DFT results

Ru(0001), with a quarter layer of O in hcp hollows (2×2), surface Ru atom (bonded to 9 Ru, and to Cl of the adsorbate; 1.2 Å below the adsorbate-free surface's top heavy atom; one of 2 alike) beside reacted SOCl2 (split into OS (on Ru) and 2 × Cl (on Ru)), coverage 0.99 per nm² by r²SCAN on r²SCAN+rVV10 geometries (remark: other products may be lower) -> atoms-in-molecules (AIM) charge on Ru in the ground state 0.12 e, Bader charge on Ru in the core-hole state, including the charge of the hole -0.18 e, range (max − min) of Ru 3d5/2 shifts over like atoms in the initial-state approximation 0.15 eV